The (10-10) surface of TiMo2AlC2 in P63/mmc (ending in 0.5 Al (out of TiAl) over Mo (out of MoC), C (out of MoC), TiAl0.5 (out of TiAl) and MoC) was studied in r²SCAN, where its mean tensile surface stress (τ$_{11}$ + τ$_{22}$)/2 equals 1.3 N/m.
Within r2SCAN+rVV10, the (110) surface plane of chalcopyrite CdGeAs$_2$ in I$\bar{4}$2d, no. 122 (outermost layer As, subsurface CdGe) is found to have a mean tensile surface stress (τ$_{11}$ + τ$_{22}$)/2 of 0.9 N/m.
The (100) surface plane of NbPtGe in Pnma, no. 62 (outermost layer Nb, subsurface Pt) was studied in r²SCAN, where its mean tensile surface stress (τ$_{11}$ + τ$_{22}$)/2 equals -3.8 N/m.
Within r²SCAN, the (100) surface plane of CsAgF$_3$ in I4/mcm, no. 140 (outermost layer F, subsurface CsAgF) is found to have a mean tensile surface stress (τ$_{11}$ + τ$_{22}$)/2 of 0.1 N/m.
The (021) surface plane of ScCoSi$_2$ in Cmcm, no. 63 (outermost layer Sc, subsurface Si) was studied in r²SCAN, where its mean tensile surface stress (τ$_{11}$ + τ$_{22}$)/2 equals 3.0 N/m.
Within r²SCAN, the (100) surface of InGa7As8 in F-43m (ending in half a plane of Ga over 4 As) is found to have a mean tensile surface stress (τ$_{11}$ + τ$_{22}$)/2 of 0.1 N/m.
The (20$\bar{1}$) surface plane of La$_2$Co$_2$Ga$_2$C in C2/m, no. 12 (outermost layer Ga, subsurface Co) was studied in r²SCAN, where its mean tensile surface stress (τ$_{11}$ + τ$_{22}$)/2 equals 1.1 N/m.
The (103) surface plane of LaNi$_2$Si$_2$ in I4/mmm, no. 139 (outermost layer Ni, subsurface Si) was studied in r²SCAN, where its mean tensile surface stress (τ$_{11}$ + τ$_{22}$)/2 equals 0.0 N/m.